crystal; case; method; remark; result
AlN(0001) surface terminated by NH2 on three quarters of the top Al and by NH3 on the remaining quarter; tetrakis(ethylmethylamido)hafnium adsorbed, A = 1.00 nm² per cell; transition-state theory on rev-vdW-DF2//r2SCAN+rVV10; "not checked against measurements; crowded by its periodic images; the polar slab has an unscreened field"; "Arrhenius activation energy of molecular desorption at 250 °C 0.78 eV; log10 k_des (k_des in s⁻¹) for desorption of the intact molecule at 150 °C 10.6; log10 k_des (k_des in s⁻¹) for desorption of the intact molecule at 250 °C 12.4"
clean Cu(111); "SiH2I2 adsorbed on a full inhibitor layer of butanethiol (bound by BuSH → C4H9S* + ½ H2; 6.1 per nm²), less one molecule per cell,, A = 1.48 nm² per cell"; transition-state theory on optB88-vdW//r2SCAN+rVV10; "not checked against measurements; with estimated vibrations"; "Arrhenius activation energy of molecular desorption at 400 °C 0.76 eV; log10 k_des (k_des in s⁻¹) for desorption of the intact molecule at 250 °C 9.5; log10 k_des (k_des in s⁻¹) for desorption of the intact molecule at 400 °C 11.2; log10 k_des (k_des in s⁻¹) for desorption of the intact molecule at 550 °C 12.2"